DFT results

Compound & Symmetry & Theory & Remark & Alloy formation enthalpy from the Fmmm parent compounds Pb$_{4}$Se$_{3}$Te and Pb$_{4}$S$_{3}$Te [meV/atom] \\
\hline
Pb$_{8}$SeS$_{5}$Te$_{2}$ & Fmm2, no. 42 & GGA-PBEsol & doubtful: the cell's symmetry or starting geometry may have kept it from a lower structure & 8.868 \\